Computed values

compound, symmetry, case, functional, remark, E_f [eV per atom]
PdAg, "P-6m2, no. 187", -, HSE, doubtful: it includes the strain energy of another functional's geometry, -0.1
Zr2S4Br3Cl, P1, -, SevenNet-l3i5+D3(BJ) (machine-learned potential), -, -1.4
TiSiO4, I-4, -, HSE, -, -3.1
HfPdIn, Cmcm, -, HSE, doubtful: it includes the strain energy of another functional's geometry, -0.6
Rh2PdSn, "I4/mmm, no. 139", -, r²SCAN+D3(BJ), -, -0.3
HgSn2ZnS4, C2/m, -, SOGGA, -, -0.4
LaIr2Zn2, "I4/mmm, no. 139", -, r²SCAN+SOC, -, -0.4
Pt3STe3Se2, "R3, no. 146", -, PET-OMat-S (machine-learned potential), doubtful: it includes the strain energy of another functional's geometry, -0.4
Ag2IrNiCu2Al2, "P-4m2, no. 115", -, BLYP, doubtful: it includes the strain energy of another functional's geometry, -0.1
SnZn3TeSe3, "Pm, no. 6", -, AM05, -, -0.4
V5RhAl2, "P-4m2, no. 115", -, SOGGA, doubtful: it includes the strain energy of another functional's geometry, -0.3
TiRu4Zn2Ge, "P4/mmm, no. 123", -, rSCAN, -, -0.3
InAg3, "Pmmm, no. 47", -, r²SCAN, -, 0.0
Cd2HgBeS4, R3m, -, HSE, doubtful: it includes the strain energy of another functional's geometry, -0.6
Sc2Zr2Ag, "I4/mmm, no. 139", -, r²SCAN, -, -0.1
ScHf2Zr2, "C2/m, no. 12", -, r²SCAN, -, 0.1
Zn5S3SeTe, "Imm2, no. 44", -, r²SCAN+D3(BJ), doubtful: it includes the strain energy of another functional's geometry, -0.9
AgIn, Amm2, -, LDA, doubtful: it includes the strain energy of another functional's geometry, 0.0
V4Si3Ge, "R3, no. 146", -, PET-OMAD-S (machine-learned potential), -, -0.5
SrCaSn2O6, "Imm2, no. 44", -, GGA-PBEsol, -, -2.3
Cs3Li3Bi2, "R-3m, no. 166", -, r²SCAN, -, -0.6
MgGeBi2, "I-42d, no. 122", -, r²SCAN, -, 0.0
Cu2GeSe2Te, Imm2, -, r²SCAN+SOC, -, -0.2
Ti3SnC, "Pm-3m, no. 221", -, HSE, doubtful: it includes the strain energy of another functional's geometry, -0.6
SrPbCl4, "P4/mmm, no. 123", -, GGA-PBEsol, -, -1.9
Sc2ZrAlN, "P4/mmm, no. 123", -, LDA, -, -1.2
TiCu2Al2, "I4/mmm, no. 139", -, HSE, -, -0.2
La2RuAg, "P21/m, no. 11", -, GGA-PBEsol, -, -0.2
CuAgAl2O4, "P-6m2, no. 187", superlattice with a 1 + 1 repeat, LAK, doubtful: it includes the strain energy of another functional's geometry, -2.3
ScZrV2Sb2, "I4mm, no. 107", -, HSE, -, -0.6
Ge2SnS2Se4, "P3m1, no. 156", -, r²SCAN+D3(BJ), -, -0.3
Li2SrPbSb2, "P-3m1, no. 164", -, HSE, -, -0.7